Simulation summary

| Crystal | Space group | System | Theory | Remark | ²⁹Si isotropic hyperfine coupling constant [MHz] | Anisotropic ²⁹Si hyperfine constant b (A∥ = a + 2b) [MHz] |
|---|---|---|---|---|---|---|
| 4H-SiC | P6₃mc | beryllium dopant on a silicon site (Be_Si), 4H polytype, charge -1, spin 1/2, on the hexagonal site of Si, about Cs symmetry, nucleus: Si with 4 C at 1.85 to 1.90 Å, 1.85 Å from the atom with the most spin, mean of 2 alike | DD-PBE0 on HSE06 geometries | the isotropic part lacks core polarization | 24.1 | 0.67 |